DFT results

With DFT-r2SCAN, we obtain for ZnIn3AsS4 (P1) a static dielectric constant of 9.9.

Calculations on Li2InAlS4 (I-4) with DFT-PBEsol yield a static dielectric constant of 7.6.